Calculated properties

Formula	Case	Method	Remark	Result
a-Al2O3 with an OH site density of 7.2 sites/nm²	reaction O-H* + Mo(MeCp)(CO)2(NO) → O-Mo(CO)2(NO)* + MeCpH (Mo(MeCp)(CO)2(NO) = dicarbonyl(methylcyclopentadienyl)(nitrosyl)molybdenum) at a full inhibitor layer of acetic acid (bound by AcOH + OH* → C2H3O2* + H2O; 5.4 per nm²), less one molecule per cell,, supercell area 1.11 nm², p_gas = 10 Pa	transition-state theory on ωB97M-V//r²SCAN+rVV10	not checked against measurements; a higher saddle may lie on the way; an unconfirmed saddle; one patch of a glass that a learned potential made; the reference layer relaxed to a lower form; the slab has a lower form; with estimated vibrations	base-10 logarithm of the unimolecular rate constant from the adsorbed state in s⁻¹ at 250 °C -18.9
methylated amorphous SiO2 as a model for SiOCH, with 2.8 Si–CH3 nm⁻² and 1.4 OH nm⁻²	reaction O-H* + HfCl4 → O-HfCl3* + HCl at a full inhibitor layer of butylphosphonic acid (bound by BuPO3H2 + OH* → PC4H10O3* + H2O; 0.7 per nm²), supercell area 1.45 nm², p_gas = 10 Pa	transition-state theory on HSE06-D3(BJ)//r²SCAN+rVV10	not checked against measurements; one patch of a glass that a learned potential made; the slab may have a lower form; with estimated vibrations	base-10 logarithm of the unimolecular rate constant from the adsorbed state in s⁻¹ at 250 °C -4.7
amorphous HfO2 with 6.7 OH per nm²	reaction [C4H10O3P]H* + MoCl5 → [C4H10O3P]MoCl4* + HCl at a full inhibitor layer of butylphosphonic acid (bound by BuPO3H2 + OH* → PC4H10O3* + H2O; 3.3 per nm²), 1.19 nm² cell, gas at 10 Pa	transition-state theory on optB88-vdW//r²SCAN+rVV10	not checked against measurements; an unconfirmed saddle; one patch of a glass that a learned potential made; with estimated vibrations	base-10 logarithm of the unimolecular rate constant from the adsorbed state in s⁻¹ at 400 °C 6.7
amorphous Si3N4 with 4.3 F and 4.3 NH per nm²	reaction F* + RuO4 → RuO4F* (bound by one of its O in the place of that F), 1.16 nm² cell, gas at 10 Pa	transition-state theory on HSE06-D3(BJ)//r²SCAN+rVV10	r2SCAN+rVV10 missed its lab check on sticking probabilities; a higher saddle may lie on the way; its edge-sharing tetrahedra may be unusually reactive; one patch of a glass that a learned potential made; the slab has a lower form; with estimated vibrations	base-10 logarithm of the unimolecular rate constant from the adsorbed state in s⁻¹ at 250 °C -5.9